[HSE06 ΔSCF on r2SCAN geometries] 2H-tungsten diselenide, H–P defect pair (Hᵢ–P(Se)), 2H polytype, at the measured lattice, charge 0, atom: Se with 3 W at 2.52 to 2.53 Å, 4.5 Å from the defect (remark: such values missed their lab check, which had only other elements): core-level Se 3d binding-energy shift (relative to the perfect crystal) = -0.04 eV